Calculated properties

compound; symmetry; case; functional; remark; isotropic ¹⁷⁷Hf hyperfine coupling a [MHz]; axial ¹⁷⁷Hf hyperfine coupling b (A∥ = a + 2b) [MHz]
monoclinic HfO2; P21/c, No. 14; La dopant on a Hf site next to Li at an interstitial site, charge +1, spin 1/2, about C1 symmetry, nucleus: Hf with 7 O at 2.03 to 2.73 Å and 1 Li at 2.58 Å, 2.73 Å from the atom with the most spin; HSE; the isotropic part lacks core polarization; -13.7; -0.43